DFT results

We ran RPBE on In$_2$Sc$_3$AlN$_6$ (space group Cm, #8) and found that its mean electron effective mass is 0.32 m_e.
We ran GGA-PBEsol on YScNb2O8 (space group P2) (remark: doubtful) and found that its mean electron effective mass is 2.11 m_e.
We ran GGA-PBE on a free-standing 2D crystal of SnBiSbTe$_4$ (space group C2/m, #12) (number of layers: 2) and found that its mean electron effective mass is 0.10 m_e.
When GeSn$_2$N$_4$ (space group P2$_1$/m, #11) is calculated with r²SCAN, the mean electron effective mass is 0.15 m_e.
We ran rVV10 on Sn$_2$PtS$_3$Se$_3$ (space group Cm, #8) (remark: doubtful) and found that its mean electron effective mass is 0.59 m_e.
We ran DFT-LDA on Sn2Ge2SSe3 (space group Pm) and found that its mean electron effective mass is 0.21 m_e.
When CsKAgBiI$_2$Br$_4$ (space group I-4m2, #119) is calculated with GGA-PBEsol, the mean electron effective mass is 0.25 m_e.
When Lu$_4$AlGa$_3$O$_{12}$ (space group R3, #146) is calculated with MS2, the mean electron effective mass is 0.33 m_e.
We ran GGA-PBEsol on K$_3$LiNb$_4$O$_{12}$ (space group R3m, #160) and found that its mean electron effective mass is 0.76 m_e.
When MgZn3Sn2Si2O12 (space group R3) is calculated with GGA-PBEsol, the mean electron effective mass is 0.27 m_e.
When K$_2$AlInTe$_4$ (space group I-42m, #121) is calculated with PBEsol+D3(BJ), the mean electron effective mass is 0.28 m_e.
We ran GGA-PBE on LiBiO$_3$ (space group R-3, #148) and found that its mean electron effective mass is 0.37 m_e.
When HfZrGeSiO$_8$ (space group I-4, #82) is calculated with GGA-PBE, the mean electron effective mass is 1.49 m_e.
When Bi$_2$Sb$_2$SSe$_5$ (space group Pm, #6) is calculated with PBE+D3 (remark: doubtful: the gap is so narrow that the bands may be inverted), the mean electron effective mass is 0.23 m_e.
We ran r²SCAN on a free-standing 2D crystal of Bi$_2$Te$_2$Se (space group R-3m, #166) (number of layers: 2) and found that its mean electron effective mass is 0.10 m_e.
We ran GGA-PBEsol on CaPbZrHfO$_6$ (space group R3m, #160) (remark: doubtful) and found that its mean electron effective mass is 0.44 m_e.
We ran GGA-PBEsol on Ac$_4$O$_4$Br$_3$Cl (space group I4mm, #107) and found that its mean electron effective mass is 0.49 m_e.
We ran DFT-LDA on LiNbS$_3$ (space group R3c, #161) and found that its mean electron effective mass is 0.58 m_e.
When Mg3ZnCl8 (space group P1) is calculated with GGA-PBEsol, the mean electron effective mass is 0.47 m_e.
We ran DFT-LDA on a free-standing 2D crystal of MgSn$_3$O$_4$ (space group I4mm, #107) (number of layers: 2) and found that its mean electron effective mass is 0.78 m_e.
When Pb$_2$Cd$_3$HgSe$_2$Te$_4$ (space group Cm, #8) is calculated with r²SCAN, the mean electron effective mass is 0.27 m_e.
We ran revPBE on Sn2SiGeO8 (space group P1) and found that its mean electron effective mass is 0.63 m_e.
When InGaSc$_2$O$_6$ (space group R3, #146) is calculated with DFT-LDA, the mean electron effective mass is 0.43 m_e.
We ran GGA-PBEsol on GeCSi$_2$O$_8$ (space group C2, #5) and found that its mean electron effective mass is 0.73 m_e.